We ran HSE06 on monoclinic Hf4SiC2 (P2_1/m, monoclinic) and found that its density of electronic states g(E) within roughly 0.4 eV on either side of the Fermi level is 0.302 states/eV per atom. We ran BEEF-vdW on Ag substituting for Mo in MoAl5 (P6322) (1 in 6) and found that its density of electronic states g(E) within roughly 0.4 eV on either side of the Fermi level is 0.282 states/eV per atom. We ran MS0 on a neutral La vacancy in LaZrGe (I4/mmm) (30-atom cell) and found that its density of electronic states g(E) within roughly 0.4 eV on either side of the Fermi level is 1.076 states/eV per atom. We ran r2SCAN on cubic Sr4Zn intermetallic (Pm-3m, cubic) and found that its density of electronic states g(E) within roughly 0.4 eV on either side of the Fermi level is 1.259 states/eV per atom.